Calculated properties

Calculations on Y₃CoZn₂ (P4/mmm) (pressure: 3 GPa) with PBEsol yield a spin polarisation near the Fermi level of -11.70 %, a largest spin moment on one atom of 0.649 μB, a magnetocrystalline anisotropy (positive for an easy axis) of 0.006 meV/atom, a magnetocrystalline anisotropy per volume (positive for an easy axis) of 0.051 MJ/m³ and an orbital moment of the most magnetic element of 0.048 μB. Calculations on MnGaGe (P4/nmm) (+3.6% biaxial (001) strain at constant perpendicular cell length) with PBEsol (remark: doubtful) yield a spin polarisation near the Fermi level of -18.66 %, a largest spin moment on one atom of 2.118 μB, a magnetocrystalline anisotropy (positive for an easy axis) of 0.011 meV/atom, a magnetocrystalline anisotropy per volume (positive for an easy axis) of 0.111 MJ/m³ and a mean in-plane stress, positive in tension of 8.032 GPa. In experiments on unstrained MnGaGe (Cu2Sb type, P4/nmm), the ordered moment is 1.66 μB (for Mn, M(I) site). Calculations on NbTiMoO₆ (P3m1) with rVV10 yield a spin polarisation near the Fermi level of -28.14 %. Calculations on Cs2KTiF6 (Fm-3m) (-2.25% biaxial strain in the (111) plane) with LDA yield a spin polarisation near the Fermi level of 100 % and a largest spin moment on one atom of 0.697 μB. Calculations on La₃MnSb₅ (P6₃/mcm) (keeping the La₃TiSb₅ lattice) with EV93 yield a spin polarisation near the Fermi level of 21.70 % and a largest spin moment on one atom of 3.393 μB. Calculations on In₂CoAu₃Sn₃ (P3m1) (keeping the In₂AgAu₃Sn₃ lattice) with vdW-DF2 (remark: doubtful) yield a spin polarisation near the Fermi level of -46.42 %.